Simulation summary

Q: What does BEEF-vdW on rev-vdW-DF2 geometries give for an ordered monolayer of the carboxylic acid C12H24O2 (R-COOH → RCOO* + H*, R = undecyl, H* on a surface anion) on rutile SnO₂, clean (110) surface (remark: not checked against measurements; sensitive to the slab's thickness; a small difference, which magnifies errors; at one density or more, not every molecule is bonded to the surface; at one density or more, protons moved, so the layer isn't quite the equation's product)?
A: The reaction energy per added molecule (on going from 3.11 to 4.66 per nm², negative if favourable) is -1.5 eV.

Q: What does r2SCAN+rVV10 on rev-vdW-DF2 geometries give for an ordered monolayer of the carboxylic acid C11H5F17O2 (R-COOH → RCOO* + H*, R = 1H,1H,2H,2H-perfluorodecyl, H* on a surface anion) on pristine (1-102) face of the α polymorph of Al₂O₃ (remark: not checked against measurements; a small difference, which magnifies errors)?
A: The reaction energy per added molecule (on going from 2.05 to 2.74 per nm², negative if favourable) is -3.9 eV and the reaction energy per added molecule (on going from 2.74 to 3.08 per nm², negative if favourable) is -3.9 eV.

Q: What does r2SCAN+rVV10 on rev-vdW-DF2 geometries give for an ordered monolayer of the thiol C8H18S (R-SH → RS* + ½ H2, R = octyl) on adsorbate-free Ru(10-10) surface (remark: not checked against measurements; a small difference, which magnifies errors)?
A: The reaction energy per added molecule (on going from 3.49 to 4.36 per nm², negative if favourable) is -3.1 eV.

Task: estimate the optB88-vdW on rev-vdW-DF2 geometries result for an ordered monolayer of the alcohol C18H38O (R-OH → RO* + H*, R = octadecyl, H* on a surface anion) on pristine GaN(10-10) (remark: not checked against measurements; a small difference, which magnifies errors).
Answer: reaction energy per added molecule (on going from 2.43 to 3.04 per nm², negative if favourable) -4.9 eV and reaction energy per added molecule (on going from 3.04 to 4.06 per nm², negative if favourable) -4.9 eV

Task: estimate the rev-vdW-DF2 result for an ordered monolayer of the carboxylic acid C9H18O2 (R-COOH → RCOO* + ½ H2, R = octyl) on adsorbate-free Ir(111) surface (remark: not checked against measurements; a thicker slab probably binds a little more strongly; a small difference, which magnifies errors).
Answer: reaction energy per added molecule (on going from 3.93 to 4.49 per nm², negative if favourable) -1.3 eV and reaction energy per added molecule (on going from 4.49 to 5.24 per nm², negative if favourable) -1.2 eV

Q: What does rev-vdW-DF2 give for an ordered monolayer of the carboxylic acid C13H10O2 (R-COOH → RCOO* + H*, R = biphenyl-4-yl, H* on a surface anion) on rutile TiO₂, clean (110) surface (remark: not checked against measurements; sensitive to the slab's thickness; a small difference, which magnifies errors)?
A: The reaction energy per added molecule (on going from 2.61 to 3.49 per nm², negative if favourable) is -2.0 eV.

Task: estimate the rev-vdW-DF2 result for an ordered monolayer of C6H6O (R-OH → RO* + ½ H2, R = phenyl) on bare NiAl(110) (remark: not checked against measurements; a small difference, which magnifies errors).
Answer: reaction energy per added molecule (on going from 3.46 to 4.33 per nm², negative if favourable) -1.5 eV

Task: estimate the BEEF-vdW on rev-vdW-DF2 geometries result for an ordered monolayer of the aminosilane C12H29NSi (O-H* + R-SiMe2(NMe2) → O-SiMe2R* + HNMe2, R = octyl) on hydroxylated wurtzite ZnO(0001), with 5.6 bridging OH per nm² (remark: not checked against measurements; the polar slab has an unscreened field; a small difference, which magnifies errors).
Answer: reaction energy per added molecule (on going from 2.22 to 2.77 per nm², negative if favourable) -0.8 eV